Simulation summary

With HSE06 hybrid DFT, we obtain for neutral V_Ru in Ga3RuTb in Pm-3m, cubic (cell size N_atoms = 30) a total magnetization of the cell of 36.33 μ_B and a highest spin moment of any atom of 6.064 μ_B.
With DFT-LDA, we obtain for Br_Cl in ZnN4H8Cl2 in C2/m, monoclinic (on 1 of 6 sublattice sites) a theoretical largest energy gap near the Fermi level of 4.201 eV and a theoretical highest occupied to lowest unoccupied eigenvalue gap of 4.201 eV.
With DFT (PBEsol), we obtain for neutral Li_i in SnCd3Pb4Se8 in Pm, monoclinic (32-atom host supercell, chemical potentials taken from the elemental phases) a formation energy of -0.50 eV.
Calculations on LuClBr2 in C2/m with optB88-vdW (remark: doubtful) yield a conduction-band effective mass of 0.96 m_e.
With r2SCAN meta-GGA, we obtain for the (10-11) surface of Ti2Au2C in R-3m (10.5 Å film) a work function φ of 3.78 eV.
With HSE06 hybrid DFT, we obtain for VNiO4 in C2/m, monoclinic a highest spin moment of any atom of 0.926 μ_B.
With DFT (PBEsol), we obtain for the (100) surface of HfAu5 in C2/m (13.2 Å film) a surface energy per unit area of 1.28 J/m2.
With r2SCAN+D3(BJ), we obtain for Al_Si (6-fold site) in Sn2GeSi3N8 in C2/m, monoclinic (on 1 of 6 sublattice sites) an energy of substitution of 0.09 eV.